Zn3CdSe3Te in R3m by Stillinger-Weber (force field) → volume 25.4 Å3/atom
V-W compound VW8 in I4/mmm, (110) facet, 19.9 Å film by r2SCAN+rVV10 → work function 4.92 eV
Sn3Br2I4 in P-3m1, selenium at the bromine position (Se_Br), 12.5% Se by r2SCAN+rVV10 (remark: doubtful: the moment doesn't fit the electron count, so bands are partly filled on this k-mesh) → M_tot per cell 0.564 Bohr magnetons, largest local magnetic moment (spin contribution) 0.141 Bohr magnetons
silver aluminum telluride (AgAlTe2) in Pmn2_1, (010) facet, 8.8 Å film by HSE06 → ionization potential 5.28 eV